{"formula": "amorphous indium gallium zinc oxide with an atomic ratio of In:Ga:Zn = 3:1:2", "case": "In atom (bonded to 6 O at 2.05 to 2.30 Å), quenched, defect-free, sample ID 2", "xc": "r2SCAN meta-GGA", "remark": "such values missed their lab check, which had only other elements; a learned potential made the glass", "¹¹⁵In C_Q [MHz]": -238, "asymmetry ηQ of the quadrupole coupling tensor": 0.10}
{"formula": "N-decorated O vacancy near the interface of amorphous SiO2 on amorphous InGaZnO4", "case": "at a depth of 0.8 Å in amorphous InGaZnO4 from interface 1", "xc": "HISS", "remark": "one site in one model; a lower structure may be missing; includes a wider rearrangement of the stack; not checked against measurements", "binding energy of N relative to a free N atom (positive if bound), charge state +2 before and after binding [eV]": 2.25}
{"formula": "carbon", "sg": "Fd-3m, No. 227", "case": "B_C–Mg_C, lowest-energy configuration for each charge state", "xc": "HSE06 hybrid DFT", "lowest eigenvalue of the elastic dipole tensor in charge state 0 (positive for lattice expansion) [eV]": 26.9, "P2 (q = 0), elastic dipole tensor eigenvalue with P1 ≤ P2 ≤ P3 (positive for expansion) [eV]": 29.7, "maximum eigenvalue of the elastic dipole tensor Pij for q = 0 (positive = expansive) [eV]": 38.4}
{"formula": "elementary step AlBr2Cl* → AlBr2* + Cl* on the Al-terminated (110) surface of γ-TiAl", "xc": "RPBE//rev-vdW-DF2", "activation barrier relative to the adsorbed reactant [eV]": 0.18, "ETS − E(gas-phase reactant) [eV]": -1.07}
{"formula": "one F atom replacing one O atom in a-In2O3", "case": "at an O position whose bonds to In were 2.12, 2.12, 2.18 and 2.25 Å long before the defect was created", "xc": "HISS", "remark": "a learned potential made the glass; not checked against measurements; one site in one model", "reaction energy Er for occupying the vacant O site from ½F2 (charge state going from 0 to +1, electron chemical potential at the CBM, negative if downhill) [eV]": -5.20, "reaction energy Er for occupying the vacant O site from ½F2 (charge state going from +2 to +1, electron chemical potential at the CBM, negative if downhill) [eV]": -5.01}
{"formula": "the gas-phase reaction SiCl3(CH2CH2CH3) + Si(NH2)(OSiH3)3 → SiCl2(NH2)(CH2CH2CH3) + SiCl(OSiH3)3", "case": "second reactant: a molecular model of an amino group on oxide; surface modeled: silicon oxynitride", "xc": "PW6B95-D3(BJ)//ωB97X-D3(BJ)", "remark": "not checked against measurements", "ΔH_rxn at 298 K [kJ/mol]": -2.1}
{"formula": "alpha-quartz silicon(IV) oxide", "sg": "P3_221, No. 154", "case": "Hf_Si–V_O, charge -1, spin 1/2, about C1 symmetry, nucleus: Si with 3 O at 1.68 Å and 1 Hf at 2.62 Å, 2.62 Å from the atom with the most spin", "xc": "PBEsol on HSE06 geometries", "remark": "a lower, rearranged state exists; the isotropic part lacks core polarization", "isotropic ²⁹Si hyperfine parameter A_iso [MHz]": 47.9, "axial spin-dipolar term b of the ²⁹Si A-tensor (A∥ = a_iso + 2b) [MHz]": -9.88}
{"formula": "borophosphosilicate glass (BPSG) with 3 B and 2 P atoms per 14 Si atoms (Si28B6P4O75 cell)", "case": "one HF molecule, lowest-energy site in one cell, centered 2.08 Å from the nearest atom of the pristine glass, shortest contact H–O 1.31 Å", "xc": "r2SCAN on r2SCAN+rVV10 geometries", "remark": "not checked against measurements; the glass is a bond-switching model; for the intact gas, which may also react with the glass", "dissolution energy (referenced to the free gas, negative if favorable) [eV]": -0.61}
{"formula": "zirconium", "sg": "P6_3/mmc, No. 194", "case": "O_i migration", "xc": "RPBE on rescaled r2SCAN geometries", "remark": "the same calculation in r2SCAN missed its lab check on diffusivities", "3D migration energy barrier Em without zero-point correction [eV]": 1.73, "energy barrier to diffusion in 3D with zero-point vibrational energy from r2SCAN [eV]": 1.72}
{"formula": "4H-carborundum", "case": "point defect Sn_C, 4H, C(h) site, q = +1, S = 1/2", "xc": "r2SCAN meta-GGA", "remark": "rough, as its electronic state depends on the k-points", "Sn off-centering distance d_off [Å]": 0.04}
{"formula": "aqueous [Hf(CH4N2O)(OH)4(H2O)]", "case": "octahedral, singlet, ligand bound by 1 carbonyl O; ligand, in any protonation state: urea", "xc": "ωB97M-V/SMD//B3LYP-D4 with 12 explicit outer waters", "total outer-water charge (IAO) [e]": -0.05}
{"formula": "MoOI4(ads) on Mo3Si(110) with Si termination", "xc": "detailed balance with unit sticking on r2SCAN+rVV10//rev-vdW-DF2", "remark": "the same calculation in rev-vdW-DF2 missed its lab check on binding energies", "log10 of the desorption rate constant in s⁻¹ at 200 °C": -29.6, "log10 of the desorption rate constant in s⁻¹ at 300 °C": -21.2, "log10 of the desorption rate constant in s⁻¹ at 400 °C": -15.4}
{"formula": "gas-phase dissociative ionization e⁻ + c-C4F6 → C4F5⁺ (SMILES F[C]1C(F)=C(F)C1(F)F) + F + 2 e⁻", "case": "parent molecule: hexafluorocyclobutene", "xc": "PBE0-D3(BJ)//ωB97X-D3(BJ)", "thermochemical threshold Eth(0 K) [eV]": 12.90}
{"formula": "an isolated pair of neutral Sr and Bi atoms", "case": "lowest electronic state found, spin-unrestricted", "xc": "scalar-relativistic r2SCAN", "N↑ − N↓ at 0.9 Å separation": 1, "N↑ − N↓ at 1 Å separation": 1, "N↑ − N↓ at 1.1 Å separation": 1, "N↑ − N↓ at 1.2 Å separation": 1, "N↑ − N↓ at 1.3 Å separation": 1, "N↑ − N↓ at 1.4 Å separation": 1}
{"formula": "sapphire (aluminium oxide)", "case": "point defect Si_Al, charge 0, spin 1/2, about C3 symmetry, nucleus: O with 3 Al at 1.80 to 1.92 Å, 2.32 Å from the atom with the most spin, mean of 3 alike", "xc": "HSE06 hybrid DFT", "remark": "this charge is never the stable one", "spin-up minus spin-down p occupation in the atom's PAW sphere [electrons]": 0.055}
{"formula": "Si at the Σ7 (321)[-111] symmetric tilt grain boundary in fcc Rh", "case": "substituting for Rh, 1.23 solute atoms per nm²", "xc": "r2SCAN meta-GGA", "shortest silicon-rhodium distance [Å]": 2.36, "Bader partial charge on the Si solute [e]": 0.94, "Δδn (normal expansion, relative to clean GB) [Å]": -0.04}
{"formula": "beta-trisilicon tetranitride", "sg": "P6_3/m, No. 176", "case": "point defect Os_Si, N↑ − N↓ equivalent to 1 μB at q = -3 and 2 μB at q = -4", "xc": "DD-r2SCAN", "remark": "one charge is never the lowest (negative U); the spin is unsure; an unsure charge correction", "transition level (−4/−3) above Ev [eV]": 5.26, "transition level (−4/−3) below Ec [eV]": 1.69}
{"formula": "Si2H6* + Cl* → SiH3SiH2* + HCl* on the Si-terminated (10-11) surface of hexagonal MoSi2", "xc": "r2SCAN+rVV10//rev-vdW-DF2", "remark": "the same calculation in rev-vdW-DF2 missed its lab check", "ETS − EIS, with the reactants adsorbed separately as the initial state [eV]": 1.81}
{"formula": "bilayer of α-In2Se3-type Ga2Se3 (fourfold side down) on α-In2Se3-type Ga2Se3 (fourfold side up) sliding from AcBbA BaAcB to AcBbA CbBaC stacking", "case": "sites labeled bottom to top, uppercase for anions and lowercase for cations", "xc": "r2SCAN+rVV10", "remark": "not checked against measurements", "lattice constant (fixed at the monolayer value) [Å]": 3.776, "magnitude of the electrostatic potential step across a lone α-In2Se3-type Ga2Se3 layer on this lattice [V]": 1.285, "interlayer binding energy (in AcBbA CbBaC stacking) [meV/Å²]": 15.55}
{"formula": "dissociation of adsorbed cyclo[C(CH3)CH2CH2CH2CH2] into cyclo[C(CH3)CH2CH2CH2CH]* and H* on Ir(111)", "xc": "RPBE//rev-vdW-DF2", "remark": "not checked against measurements", "reaction energy relative to isolated adsorbed species, without coadsorbate interactions [eV]": -0.34}
{"formula": "Cu_2 supported on CH3-passivated Si(111), every top-layer Si atom capped by a single CH3", "case": "lowest-lying isomer found, unreacted with the support", "xc": "GGA-PBEsol", "remark": "the same calculation in r2SCAN+rVV10 missed its lab check; may include a change of the surface itself", "energy per atom relative to the bulk metal [eV]": 2.50, "per-atom atomisation energy of the adsorbed cluster into gas-phase atoms, leaving the clean slab [eV]": 1.57}
{"formula": "P21/c monoclinic HfO2 with cation-site V (3.12%) and anion-site N (1.56%)", "case": "zero pressure, one Hf31VO63N SQS", "xc": "HSE06 on r2SCAN+rVV10 geometries", "remark": "not checked against measurements", "calculated energy gap (counting any defect levels) [eV]": 3.85}
{"formula": "Ca-doped polar orthorhombic ZrO2 (Pca2₁) with Ca on 3.12% of cation sites and charge-compensating vacancies on 1.56% of O sites", "case": "in-plane lattice fixed to the polar phase's (001) plane at -2% biaxial strain, most stable orientation of this phase, one Zr31CaO63 special quasirandom structure", "xc": "r2SCAN+rVV10", "mean atomic charge of Ca from Bader analysis [e]": 1.58, "mean atomic charge of Zr from Bader analysis [e]": 2.68, "mean atomic charge of O from Bader analysis [e]": -1.35}
{"formula": "gas-phase reaction AlCl2(hfac) → AlCl2 + hfac", "case": "hfac: hexafluoroacetylacetonato", "xc": "PBE0-D3(BJ)", "reactant Al-O distance to the leaving group [Å]": 1.824, "total Wiberg-Mayer bond order to the leaving ligand": 0.91, "QTAIM charge of the leaving ligand in the reactant [e]": -0.87, "electronic bond dissociation energy without fragment relaxation [kJ/mol]": 610}